* Co3MnF12 (cobalt manganese fluoride) (C2/c): r2SCAN+U density 3.98 g/cm³, energy above competing phases 20 meV/atom
* BaFeTaO5 (barium iron tantalum oxide) (R-3m): r2SCAN+U density 7.49 g/cm³
* BaRu2O5 (P-3m1): r2SCAN meta-GGA density 6.88 g/cm³, energy above competing phases 37 meV/atom, cohesive energy 5.29 eV/atom, states at Fermi level 0.27 per eV per atom
* ZrMo2N4 (P-31m): r2SCAN meta-GGA density 7.08 g/cm³, energy above competing phases -39 meV/atom, cohesive energy 6.17 eV/atom, states at Fermi level 0.02 per eV per atom
* Ca3YAlSb4 (calcium yttrium aluminum antimonide) (P1), no spin: r2SCAN meta-GGA density 4.38 g/cm³, cohesive energy 3.75 eV/atom
* Hf(CO3)2 (P21/c): r2SCAN+rVV10 density 4.51 g/cm³, energy above competing phases 19 meV/atom, cohesive energy 6.55 eV/atom
* Ir2S3 (Pbcn): r2SCAN+rVV10 density 10.19 g/cm³, cohesive energy 5.40 eV/atom [experiment: density 10.2 g/cm³, cohesive energy 5.06 eV per atom]
* AgZn3ScSe5 (silver zinc scandium selenide) (C2221): r2SCAN+rVV10 density 5.11 g/cm³, energy above competing phases 96 meV/atom, cohesive energy 3.51 eV/atom
* La2S5 (P42/mnm): r2SCAN+rVV10 density 3.93 g/cm³, cohesive energy 5.19 eV/atom
* CoCu2SiTe4 (I-42m): r2SCAN meta-GGA density 5.81 g/cm³, energy above competing phases 72 meV/atom, cohesive energy 3.38 eV/atom
* GaTiN2 (R3m): r2SCAN meta-GGA density 5.79 g/cm³, energy above competing phases 97 meV/atom, cohesive energy 5.48 eV/atom, states at Fermi level 0.23 per eV per atom
* DyCuGe3 (dysprosium copper germanide) (Cmmm): r2SCAN meta-GGA density 7.93 g/cm³, energy above competing phases 88 meV/atom, states at Fermi level 0.22 per eV per atom